DFT results

According to rev-vdW-DF2, CdI2-type CoBr$_{2}$ (collinear AFM, moments changing sign from one (10-10) plane to the next) has a net magnetic moment μ of 0.00 μ_B/atom.
According to DFT (PBE), FeIr$_{3}$ in No. 221 (remark: not the ground state) has a net magnetic moment μ of 0.79 μ_B/atom.
According to revTPSS, MnFe$_{2}$ in No. 164 (biaxially strained by -0.75% in the (10-10) plane) has a net magnetic moment μ of 1.78 μ_B/atom.
At the DFT (r2SCAN) level, Ba2MnHgS4 in P4/mmm shows a net magnetic moment μ of 0.55 μ_B/atom.
At the DFT (LDA) level, CrPdOSe in No. 6 (under uniaxial strain of +3% in the [100] direction) shows a net magnetic moment μ of 0.00 μ_B/atom.
At the DFT (LDA) level, Fe$_{2}$SiO$_{4}$ in No. 121 (remark: not the ground state) shows a net magnetic moment μ of 1.13 μ_B/atom.
According to PBE+D3(BJ)+U, La$_{3}$CeO$_{4}$ in No. 38 (P = 15 GPa) has a net magnetic moment μ of 0.35 μ_B/atom.
According to DFT (PBEsol), Co3Pt3Al2 in Fmmm has a net magnetic moment μ of 0.60 μ_B/atom.
At the DFT (PBE) level, WVO$_{4}$ in No. 65 (magnetic ordering: ferromagnetic) shows a net magnetic moment μ of 0.35 μ_B/atom.
At the LAK level, RuIr$_{2}$TaO$_{8}$ in No. 35 shows a net magnetic moment μ of 0.08 μ_B/atom.
At the DFT (r2SCAN) level, VHfCN in No. 123 (remark: doubtful: the run may have ended in a false, metastable or unconverged electronic or spin state) shows a net magnetic moment μ of 0.00 μ_B/atom.
At the DFT (r2SCAN) level, Ti$_{2}$VNb$_{6}$O$_{21}$ in No. 8 shows a net magnetic moment μ of 0.03 μ_B/atom.